First-principles data

At the an optimally tuned hybrid (PBE-based, with a spin-orbit correction) level, La₂LiNbO₆ [P2₁/c, #14] shows a calculated band gap indirectness (E_dir − Eg) from the optimally tuned hybrid of 0.06 eV.